| Compound | Space group | Functional | Result |
|---|---|---|---|
| CsU2Se6 | Immm | GGA-PBE | largest atomic moment 1.92 μB; magnetisation 0.18 T; size of the spin polarisation at Fermi level 92 %; lead of parallel spins over the best other order 0.0 meV per magnetic atom |
| F₇GaLiMn | C2, no. 5 | r2SCAN+U | largest atomic moment 3.23 μB; magnetisation 0.00 T; lead of parallel spins over the best other order -1 meV per magnetic atom |